Q: What does CCSD(T)//ωB97X-D3(BJ) give for the gas-phase dipolar dissociation e⁻ + AlCl(OH2) → AlCl⁻ + H2O⁺ + e⁻ (remark: not checked against measurements)?
A: The thermochemical threshold energy at 0 K is 12.68 eV.

Q: What does r2SCAN-D4//ωB97X-D3(BJ) give for the gas-phase ion-pair formation e⁻ + PtMe2 → PtMe⁻ + CH3⁺ + e⁻ (remark: not checked against measurements)?
A: The thermochemical threshold energy at 0 K is 11.35 eV.

Task: estimate the B2GP-PLYP-D3(BJ)//ωB97X-D3(BJ) result for the gas-phase dissociative ionization e⁻ + SiFClBrI → SiFClI⁺ + Br + 2 e⁻ (remark: not checked against measurements).
Answer: thermochemical threshold energy at 0 K 11.64 eV

Q: What does ωB97M-V//ωB97X-D3(BJ) give for the gas-phase dissociative electron attachment e⁻ + FeCp(CO)2 → Fe(CO)2 + Cp⁻ (remark: not checked against measurements)?
A: The thermochemical threshold energy at 0 K is 2.05 eV.

Task: estimate the CCSD(T)//ωB97X-D3(BJ) result for the gas-phase ion-pair formation e⁻ + GeMe2(SiH3) → GeMe2⁺ + SiH3⁻ + e⁻ (remark: not checked against measurements).
Answer: thermochemical threshold energy at 0 K 8.49 eV

Task: estimate the B2GP-PLYP-D3(BJ)//ωB97X-D3(BJ) result for the reaction VO(OH)2(g) + e⁻ → VO(OH)⁻(g) + OH(g) (remark: not checked against measurements).
Answer: thermochemical threshold energy at 0 K 3.69 eV

Q: What does PBE0-D3(BJ)//ωB97X-D3(BJ) give for the gas-phase dissociative electron attachment e⁻ + TaF4(NHtBu) → TaF3(NHtBu) + F⁻ (remark: not checked against measurements)?
A: The thermochemical threshold energy at 0 K is 2.79 eV.

Task: estimate the B2GP-PLYP-D3(BJ)//ωB97X-D3(BJ) result for the gas-phase ion-pair formation e⁻ + Pd(allyl)H → PdH⁻ + allyl⁺ + e⁻ (remark: not checked against measurements).
Answer: thermochemical threshold energy at 0 K 9.03 eV

Q: What does B2GP-PLYP-D3(BJ)//ωB97X-D3(BJ) give for the gas-phase fragmentation of GaCl2(NC4H8) into separated NC4H8⁺ (isomerized) and GaCl2⁻ ions by inelastic electron scattering (ligand: pyrrolidino) (remark: not checked against measurements)?
A: The thermochemical threshold energy at 0 K is 5.36 eV.

Task: estimate the B2GP-PLYP-D3(BJ)//ωB97X-D3(BJ) result for the gas-phase dipolar dissociation e⁻ + Co(SiCl3)(CO)4 → Co(SiCl3)(CO)3⁻ + CO⁺ + e⁻ (remark: not checked against measurements; the double hybrid and the other functionals disagree; spin-contaminated).
Answer: thermochemical threshold energy at 0 K 14.34 eV

Task: estimate the B2GP-PLYP-D3(BJ)//ωB97X-D3(BJ) result for electron-impact dissociative attachment of InFBr gas forming InF and Br⁻ (remark: not checked against measurements).
Answer: thermochemical threshold energy at 0 K -2.02 eV

Q: What does r2SCAN-D4//ωB97X-D3(BJ) give for the gas-phase ion-pair formation e⁻ + AlMe(NMe2) → Al(NMe2)⁺ + CH3⁻ + e⁻ (remark: not checked against measurements)?
A: The thermochemical threshold energy at 0 K is 9.60 eV.

Q: What does CCSD(T)//ωB97X-D3(BJ) give for dissociative ionization of gaseous SbHBr into SbBr + H⁺ + 2 e⁻ by electron impact (remark: not checked against measurements)?
A: The thermochemical threshold energy at 0 K is 16.07 eV.

Task: estimate the B2GP-PLYP-D3(BJ)//ωB97X-D3(BJ) result for the gas-phase EI fragmentation pathway Ru(C4H6)(CO)3 + e⁻ → [Ru(C4H6)(CO)2]⁺ + CO + 2e⁻ (ligand: butadiene) (remark: not checked against measurements).
Answer: thermochemical threshold energy at 0 K 9.26 eV

Q: What does ωB97M-V//ωB97X-D3(BJ) give for the reaction Ni(OH)2(g) + e⁻ → Ni(OH)⁻(g) + OH(g) (remark: not checked against measurements; a ground state's spin is unsure)?
A: The thermochemical threshold energy at 0 K is 3.05 eV.

Task: estimate the r2SCAN-D4//ωB97X-D3(BJ) result for the gas-phase ion-pair formation e⁻ + InMe(NH2)2 → InMe(NH2)⁺ + NH2⁻ + e⁻ (remark: not checked against measurements).
Answer: thermochemical threshold energy at 0 K 8.67 eV

Q: What does B2GP-PLYP-D3(BJ)//ωB97X-D3(BJ) give for the gas-phase dissociative ionization e⁻ + WO2(OH) → WO2⁺ + OH + 2 e⁻ (remark: not checked against measurements)?
A: The thermochemical threshold energy at 0 K is 13.91 eV.

Task: estimate the B2GP-PLYP-D3(BJ)//ωB97X-D3(BJ) result for the gas-phase ion-pair formation e⁻ + B(allyl)Cl2 → B(allyl)Cl⁺ + Cl⁻ + e⁻ (remark: not checked against measurements).
Answer: thermochemical threshold energy at 0 K 8.23 eV

Task: estimate the B2GP-PLYP-D3(BJ)//ωB97X-D3(BJ) result for the gas-phase ion-pair formation e⁻ + BF3(NCMe) → BF3⁻ + MeCN⁺ + e⁻ (NCMe: acetonitrile) (remark: not checked against measurements).
Answer: thermochemical threshold energy at 0 K 12.95 eV

Task: estimate the PBE0-D3(BJ)//ωB97X-D3(BJ) result for the gas-phase dissociative electron attachment e⁻ + TaCl3(OMe) → TaCl2(OMe) + Cl⁻ (remark: not checked against measurements).
Answer: thermochemical threshold energy at 0 K 0.83 eV

Q: What does r2SCAN-D4//ωB97X-D3(BJ) give for electron-impact dissociative attachment of MnO(OH) gas forming Mn(OH) and O⁻ (remark: not checked against measurements)?
A: The thermochemical threshold energy at 0 K is 2.96 eV.

Q: What does CCSD(T)//ωB97X-D3(BJ) give for the gas-phase dissociative ionization e⁻ + ZnMe(OSiH3) → ZnMe⁺ + SiH3O + 2 e⁻ (remark: not checked against measurements)?
A: The thermochemical threshold energy at 0 K is 12.14 eV.

Q: What does PBE0-D3(BJ)//ωB97X-D3(BJ) give for the gas-phase ion-pair formation e⁻ + WF6(NMe3) → WF5(NMe3)⁺ + F⁻ + e⁻ (remark: not checked against measurements)?
A: The thermochemical threshold energy at 0 K is 8.22 eV.

Q: What does r2SCAN-D4//ωB97X-D3(BJ) give for the gas-phase dissociative ionization e⁻ + SiCl2(NMe2)2 → SiCl(NMe2)2⁺ + Cl + 2 e⁻ (remark: not checked against measurements)?
A: The thermochemical threshold energy at 0 K is 10.67 eV.

Q: What does B2GP-PLYP-D3(BJ)//ωB97X-D3(BJ) give for the gas-phase dipolar dissociation e⁻ + ZnCl2(PH3) → ZnCl2⁻ + PH3⁺ + e⁻ (remark: not checked against measurements)?
A: The thermochemical threshold energy at 0 K is 9.05 eV.

Q: What does r2SCAN-D4//ωB97X-D3(BJ) give for the gas-phase dissociative electron attachment e⁻ + Cu(CO)2 → Cu(CO)⁻ (as loosely held pieces) + CO (remark: not checked against measurements; a ground state's spin is unsure)?
A: The thermochemical threshold energy at 0 K is 1.16 eV.

Task: estimate the r2SCAN-D4//ωB97X-D3(BJ) result for the gas-phase dissociative electron attachment e⁻ + CH2CHO → CH2=C=O⁻ + H (parent molecule: vinoxy radical) (remark: not checked against measurements).
Answer: thermochemical threshold energy at 0 K 1.77 eV

Task: estimate the r2SCAN-D4//ωB97X-D3(BJ) result for the gas-phase dissociative electron attachment e⁻ + TaI3 → TaI2 + I⁻ (remark: not checked against measurements; a ground state's spin is unsure).
Answer: thermochemical threshold energy at 0 K 0.42 eV

Q: What does PBE0-D3(BJ)//ωB97X-D3(BJ) give for the gas-phase ion-pair formation e⁻ + SiCl3(NMe2) → SiCl3⁻ + NMe2⁺ + e⁻ (remark: not checked against measurements; a ground state's spin is unsure; the ion is taken intact, though it has a lower isomer)?
A: The thermochemical threshold energy at 0 K is 9.83 eV.

Q: What does B2GP-PLYP-D3(BJ)//ωB97X-D3(BJ) give for the fragmentation of gaseous Ir(NH3) into Ir⁻ and NH3 upon electron attachment (remark: not checked against measurements; spin-contaminated)?
A: The thermochemical threshold energy at 0 K is -0.51 eV.

Task: estimate the r2SCAN-D4//ωB97X-D3(BJ) result for the gas-phase dissociative electron attachment e⁻ + TaF5(py) → TaF5⁻ + pyridine (py: pyridine) (remark: not checked against measurements).
Answer: thermochemical threshold energy at 0 K 0.39 eV

Task: estimate the B2GP-PLYP-D3(BJ)//ωB97X-D3(BJ) result for e + SnClBr → Cl + SnBr+ + 2e (dissociative ionization, gas phase) (remark: not checked against measurements).
Answer: thermochemical threshold energy at 0 K 10.91 eV